Computed values

rev-vdW-DF2 predicts that a SiH2I2 surface species on the silicon termination of C54-TiSi2(111) with C6H6 preadsorbed at an areal density of 1.7 nm⁻² (1.82 nm² cell) (remark: an adsorbate has partly split; an adsorbed state may be short-lived; it may split as it lands) has a shortest bond from adsorbate I to surface Ti of 3.04 Å, a shortest bond from adsorbate Si to surface Si of 2.38 Å, a longest I-Si bond length within the adsorbate of 3.08 Å and a longest Si-H bond length within the adsorbate of 1.50 Å.